LDA run on rubidium beryllium chloride RbBeCl₃ (Cmc2₁) finished: hole mass (harmonic mean over directions) = 2.194 m_e
PBEsol run on lanthanum scandium rhodium silicide LaScRhSi₂ (I-4m2) finished: volume = 19.0 Å³ per atom
HSE06 run on Ta₂CN (P3m1) finished: calculated band gap = 0.00 eV
N12 run on calcium yttrium selenide Ca₂YSe₃ (C2/m) finished: density of states within about 0.4 eV of the Fermi level = 0.247 states/eV per atom
SOGGA run on AlAuSeTe (I2₁2₁2₁) (remark: doubtful: the gap is so narrow that the bands may be inverted) finished: hole mass (harmonic mean over directions) = 0.091 m_e
BEEF-vdW run on CdMgSeTe (R3m) finished: mean electron mass = 0.13 electron masses
TPSSh run on CuHg2GaS4 (I-4) finished: calculated band gap = 0.66 eV
HSE06 run on InTlYCsI₆ (R3) finished: calculated band gap = 3.34 eV
r2SCAN+rVV10 run on hafnium palladium phosphide HfPd₂P₂ (P-3m1) finished: energy of formation = -0.83 eV per atom
r2SCAN run on yttrium platinum phosphide Y₂PtP (Amm2), lattice parameters set to Ca₂PtP values finished: resistivity at 300 K = 60.6 μΩ cm
PET-OMat-S+D3(BJ) (machine-learned potential) run on GaS (R-3m), +1.5% shear strain between [11-20] and [0001] finished: energy relative to the unstrained cell = 0.169 meV/atom, shear stress = 0.161 GPa
PBEsol run on Cu₂Sc₂S₂TeSe (Cm) (remark: doubtful: the gap is so narrow that the bands may be crossed or inverted) finished: calculated band gap = 0.14 eV
r2SCAN run on PbB₂SnO₆ (R-3) finished: lattice constant a = 4.980 Å, lattice constant c = 16.93 Å, density = 6.076 g/cm³, mean distance to the nearest neighbour = 1.564 Å, shortest distance from B to its first shell of neighbours = 1.376 Å, longest distance from B to its first shell of neighbours = 1.376 Å
PBEsol run on potassium lithium tantalum oxide KLiTa₂O₆ (Pmm2) finished: lowest optical phonon at the zone centre (negative if imaginary) = 75.81 cm⁻¹, mean electronic relative permittivity = 4.992, mean lattice thermal conductivity at 300 K = 9.362 W/(m K), mean lattice thermal conductivity at 300 K with a single isotope of each element = 9.397 W/(m K), long-wavelength refractive index (mean over directions) = 2.234
MACE-MPA-0 (machine-learned potential) run on VPd2 (Cmcm) finished: bulk modulus = 157 GPa
CAM-B3LYP run on Mg₂GeSiAs₄ (I-4), lattice parameters set to Mg₂SnSiAs₄ values finished: calculated smallest direct gap = 3.983 eV